LAK predicts that zincblende indium monoantimonide (space group F-43m) (uniaxial ε_[110] = +2%, ε⊥ = 0) has a calculated bandgap energy of 0.0 eV. As measured, unstrained InSb (zincblende, F-43m) has a band gap of 0.17 eV (300 K).
r2SCAN+D3(BJ)-ATM gives lithium hexafluorotantalate (space group Fm-3m) a cell volume per atom of 15 Å³ per atom.
r2SCAN+rVV10 predicts that Al3GaP2Sb2 (space group R3m) (remark: doubtful: it includes the strain energy of another functional's geometry) has a formation enthalpy of -0.3 eV atom⁻¹.
AM05 gives BaGeInZn2 (space group Imm2) a cell volume per atom of 23 Å³ per atom.